DFT results

Task: estimate the DFT (r2SCAN) result for Ga substituting for Ni in ZnNi3O4 (R-3m) (1 in 12) (remark: doubtful: it includes the strain energy of another functional's geometry).
Answer: substitution energy 0.06 eV

Q: What does PBEsol+D3 give for the point defect Sb_{S} in cinnabar (mercury sulfide) (1 in 12) (remark: doubtful: it includes the strain energy of another functional's geometry)?
A: The substitution energy is 1.59 eV.

Q: What does revTPSS give for the point defect In_{Mo} (next to 5 S and 1 Se) in monoclinic W2Mo2S5Se3 (Cm, monoclinic) (1 in 4) (remark: doubtful: it includes the strain energy of another functional's geometry)?
A: The substitution energy is 5.13 eV.

Q: What does PET-OMat-S (machine-learned potential) give for the point defect Hf_{Ti} (14-fold site) in hexagonal Ti5Nb (P6/mmm, hexagonal) (1 in 30)?
A: The substitution energy is 0.10 eV.

Task: estimate the DFT-PBEsol result for the point defect Hf_{Ta} in hexagonal TiTaSi2 (P-6m2, hexagonal) (1 in 9).
Answer: substitution energy -0.10 eV

Task: estimate the DFT (r2SCAN) result for S substituting for P (site 3 of 4) in In5P4As (Cm) (1 in 12) (remark: doubtful).
Answer: substitution energy 0.14 eV

Q: What does PBE+D3(BJ) give for the point defect Si_{As} in aluminum arsenide (1 in 16) (remark: doubtful: it includes the strain energy of another functional's geometry)?
A: The substitution energy is 2.07 eV.

Q: What does DFT-PBEsol give for the point defect W_{Mo} (next to 1 Mo, 4 Si, 6 Ta and 4 Zr) in orthorhombic Zr3Ta3Mo2Si4 (Amm2, orthorhombic) (1 in 4)?
A: The substitution energy is 0.20 eV.

Q: What does DFT (r2SCAN) give for the point defect Zr_{Li} in cubic LiGa3 (Pm-3m, cubic) (1 in 8)?
A: The substitution energy is -1.07 eV.

Q: What does PET-OMAD-S (machine-learned potential) give for the point defect I_{Te} in CdI2-type iridium ditelluride (1 in 18) (remark: doubtful: it includes the strain energy of another functional's geometry)?
A: The substitution energy is 0.12 eV.

Q: What does DFT-PBE give for Mg substituting for Cd in Ti2CdPb (Pmmm) (1 in 8)?
A: The substitution energy is 0.12 eV.

Q: What does DFT-PBE give for Ta substituting for Ti in TiPtSe4 (P-3m1) (1 in 4) (remark: doubtful: it includes the strain energy of another functional's geometry)?
A: The substitution energy is 0.96 eV.

Task: estimate the PET-OMat-S (machine-learned potential) result for the point defect Ag_{Ru} in tetragonal RuPt (P4/mmm, tetragonal) (under -1.6% of biaxial strain in the (001) plane, 1 in 16).
Answer: substitution energy 0.32 eV

Task: estimate the rVV10 result for Al substituting for Ge (site 2 of 2) in ScGe2SbTe5 (P3m1) (1 in 8).
Answer: substitution energy 0.02 eV

Task: estimate the DFT-PBEsol result for N substituting for O (site 5 of 6) in CaFe2Si4O12 (C2) (1 in 24) (remark: not the ground state).
Answer: substitution energy 4.00 eV

Task: estimate the SevenNet-0 (machine-learned potential) result for the point defect Hg_{Ga} in zinc-blende gallium nitride (F-43m, cubic) (1 in 16).
Answer: substitution energy 4.31 eV